Computed values

Calculations on TaCo2Al5 (I4/mmm) with LDA yield a reflectance at 589 nm of 54.74 %, a refractive index at 589 nm of 3.527, an extinction coefficient at 589 nm of 3.267, a refractive index at 193 nm of 1.608 and an extinction coefficient at 193 nm of 2.610.

Calculations on Na9PTe3 (Pm-3m) with PBEsol+D3(BJ) (remark: doubtful) yield a hole mass (harmonic mean over directions) of 1.034 m_e.

Calculations on Cr3Pt4Cu (P4/mmm) with LDA (remark: not the ground state; doubtful) yield a largest spin moment on one atom of 0.000 μB.

With r²SCAN+D3(BJ), we obtain for C2H4N2S2 (P21/c) a volume of 12 Å³/atom.

With PET-OMAD-S (machine-learned potential), we obtain for Y2Pd3ZnSi4 (P-4m2) (+1% (001) biaxial strain) a volume of 17 Å³/atom.

Calculations on MgLa2 (I4/mmm) (P = 6 GPa) with BEEF-vdW yield a density of states within about 0.2 eV of the Fermi level of 1.108 states/eV per atom and a mean Fermi velocity of 3.617 10⁵ m/s.

Calculations on Ge3Bi2Se3Te3 (R3m) with vdW-DF-C09 yield a density of states within about 0.4 eV of the Fermi level of 0.211 states/eV per atom.

Calculations on AgZn2GaO4 (I-42m) (P = 4 GPa) with PBEsol yield a density of states within about 0.2 eV of the Fermi level of 0.197 states/eV per atom.

Calculations on C6H8N2O3 (C2/c) (P = 6 GPa) with rVV10 yield a mean electron effective mass of 2.55 m_e.

With PBEsol, we obtain for TiRu2Ni (I-4m2) a calculated band gap of 0.0 eV.

Calculations on PtCo2Pd (P3m1) with PET-OMat-S (machine-learned potential) yield a bulk modulus of 196 GPa.

With LDA, we obtain for RbKNaP (P6_3mc) (remark: without LO-TO splitting) a highest zone-center phonon frequency of 187 cm-1.

Calculations on K2NaFeBr6 (Fm-3m) with HSE06 (remark: not the ground state) yield a net magnetic moment of 0.5 μB/atom.

Calculations on Ag2Sn5 (C2/m) with AM05 yield a density of states within about 0.2 eV of the Fermi level of 0.443 states/eV per atom.

Calculations on MnFePtPd (Imm2) with r²SCAN yield a volume of 14 Å³/atom.

With r²SCAN+rVV10, we obtain for Hf4SnS7Se3 (P3m1) a calculated band gap of 0.8 eV.

Calculations on ZrW2O8 (P-3m1) with r²SCAN+D3(BJ) (remark: doubtful: it relaxed to a cell whose proportions differ from the given one's by over 8%) yield a hole mass (harmonic mean over directions) of 3.027 m_e.

Calculations on Y2CrRu2 (Immm) with r²SCAN yield a density of 7.421 g/cm³, a mean distance to the nearest neighbour of 2.624 Å, a lattice constant a of 3.730 Å, a lattice constant b of 5.762 Å, a lattice constant c of 8.994 Å and a mean distance from the Cr site to its 4 nearest neighbours of 2.385 Å.

Calculations on CaRhFeP2 (I-4m2) with MACE-MPA-0 (machine-learned potential) yield a bulk modulus of 71 GPa.

Calculations on Sc3O4At (P4/mmm) with r²SCAN yield a hole mass (harmonic mean over directions) of 0.402 m_e and a median energy of the optical transitions of 6.570 eV.

With PET-MAD-S 1.6 (machine-learned potential), we obtain for Na5HF4 (C2/m) a lowest optical phonon at the zone centre (negative if imaginary) of 128.2 cm⁻¹.

With WC, we obtain for Co4Ga3Ge (P4/mmm) (remark: doubtful: it includes the strain energy of another functional's geometry) a formation energy of -0.3 eV/atom.

Calculations on K2LaNb5O15 (P4/mbm) with AM05 yield a calculated band gap of 1.9 eV.

Calculations on NbPt3S4Se4 (P3m1) (P = 1 GPa) with r²SCAN+D3(BJ) yield a calculated band gap of 0.0 eV.

Calculations on Fe3TlCd2 (P4/mmm) with SevenNet-l3i5 (machine-learned potential) yield an elastic constant C44 of 52.92 GPa, a Poisson's ratio (Hill average) of 0.383, a longitudinal speed of sound in a polycrystal of 4.178 km/s, a transverse speed of sound in a polycrystal of 1.817 km/s and an elastic Debye temperature of 240.2 K.

With PBEsol, we obtain for Ca4BiS2Cl (I4/mmm) (remark: doubtful) a mean electron effective mass of 0.40 m_e.

With SevenNet-0 (machine-learned potential), we obtain for Pt2Ni2Ru3Rh (I4mm) a volume of 14 Å³/atom.

Calculations on ordered Zr0.25Ti0.75O2 (Pm) with HSE06 yield a calculated band gap of 4.2 eV.

With r²SCAN, we obtain for MnFe4Co3 (Pmm2) (remark: doubtful: it includes the strain energy of another functional's geometry) a formation energy of 0.3 eV/atom.

With PET-OMAD-S (machine-learned potential), we obtain for AgNa2Cl3 (P-3m1) a bulk modulus of 30 GPa.

Calculations on ordered In0.4Ga0.2Al0.4Sb (I-4m2) with r²SCAN yield a formation energy of -0.2 eV/atom.

Calculations on PdCu2Si (I4/mmm) with r²SCAN yield a formation energy of -0.2 eV/atom.